First-principles data

Q: What does rev-vdW-DF2 give for the SnCl4 adsorption complex on clean Cu(111) (coverage 1.14 per nm², reacted: split into SnCl2 (on Cu) and 2 × Cl (on Cu), 2 Sn-Cl bonds opened)?
A: The shortest bond from adsorbate Sn to surface Cu is 2.72 Å.